Computed values

## Ga dangling bond (backed by two As and one O) with Si in place of the Ga near the interface of Al2O3 on cation-terminated In0.5Ga0.5As(001), depth 0.3 Å in In₀.₅Ga₀.₅As from interface 2, between its lower cation-terminated (001) face and Al₂O₃
HSE06 results
remark: one site in one model; one charge is only metastable; this method missed its lab check
(+1/0) charge transition level above the VBM of In₀.₅Ga₀.₅As: 0.67 eV
(0/-1) charge transition level above the VBM of In₀.₅Ga₀.₅As: 1.44 eV
(-1/-2) charge transition level above the VBM of In₀.₅Ga₀.₅As: 1.57 eV